DFT results

With r2SCAN meta-GGA, we obtain for an Ir atom inserted into amorphous TiSi₂O₆ (in the 0 charge state, mean over the most stable site of each cell) (remark: this method missed its lab check; a learned potential made the glass) a d_min(Ir–X), X = any neighbouring atom of 1.89 Å.